Y₄C₃ (I-43d) / HSE06 / computed bandgap 1.1 eV
ordered Cs₁.₅Rb₀.₅NaBi (P3m1) / r2SCAN+rVV10 / average Bader volume per Cs atom 44.6 Å3 / average Bader volume per Rb atom 34.4 Å3 / average Bader volume per Na atom 15.1 Å3 / average Bader volume per Bi atom 79.3 Å3
CrWY₂Si₂C (Cm) / r2SCAN / Vzz(W) -23.9 ×10²¹ V/m² / asymmetry parameter η of the W EFG tensor 0.55 / Vzz(Cr) -4.19 ×10²¹ V/m² / asymmetry parameter η of the Cr EFG tensor 0.42 / modulus of the chromium nuclear quadrupole coupling e²Qq/h 15.2 MHz / highest Cr NQR frequency 7.83 MHz
Pu₃TlCs₄O₁₂ (C2/m) / r2SCAN / E above hull 31 meV per atom / cohesive energy per atom 4.77 eV atom⁻¹ / calculated density 7.67 g/cm3 / formation enthalpy with spin-orbit coupling -2.395 eV atom⁻¹
Rh₂VNb₅ (P-4m2) / r2SCAN + SOC / anisotropy constant K -0.092 MJ/m³ / magnetic anisotropy energy (MAE) -0.076 meV per magnetic atom
W₂DyRbO₈ (P-3m1) / r2SCAN / E_form -2.7 eV atom⁻¹
Ga₅Pd (I4/mcm) / r2SCAN / shear modulus 43.9 GPa / modulus of elasticity 113 GPa / Poisson's ratio σ 0.28 / calculated density 7.36 g/cm3 / modulus of hydrostatic compression 84.8 GPa / universal elastic anisotropy index 0.33
ZnCu₅O₈ (F-43m) / r2SCAN / volume per atom 10 A^3/atom
ordered Cs₁.₅K₀.₅CrO₄ (P-3m1) / r2SCAN / avg. Bader charge (Cs) 0.89 e / avg. Bader charge (K) 0.87 e / avg. Bader charge (Cr) 2.17 e / avg. Bader charge (O) -0.99 e
ZnCd₅O₆ (C2/m) / r2SCAN + SOC / valence-band spin splitting 0.00 meV / valence-band spin-splitting constant 0.00 eV Å / SOC-induced conduction-band spin splitting 0.00 meV / coefficient α of the linear-in-k spin splitting in the conduction band 0.00 eV Å
Ag₃Rb₂CsP₂ (R-3m) / HSE06 / computed direct band gap 1.92 eV / computed Eg (with SOC) 1.89 eV
ScNi2Al2 (P4/nmm) / r2SCAN / volume per atom 15 A^3/atom
ordered Ba₀.₂Ca₀.₈Ag (P4/mmm) / r2SCAN / avg. Bader charge (Ba) 1.06 e / avg. Bader charge (Ca) 1.34 e / avg. Bader charge (Ag) -1.28 e
La₃BaSe₄ (Cmmm) / r2SCAN+rVV10 / ħω_p (intraband, unscreened) 4.20 eV / smallest principal Drude plasma energy ħω_p 4.05 eV / energy of the lowest-lying plasmon 10.86 eV / solar absorptivity of the opaque material 52 % / visible light transmittance of a 10 nm film 76 % / hyperbolic window width 0.00 eV
IrAg₃F₇ (Cm) / r2SCAN / saturation magnetization 0.073 T
Sc₂MnK₃S₆ (C2/m) / r2SCAN / E_form -1.7 eV atom⁻¹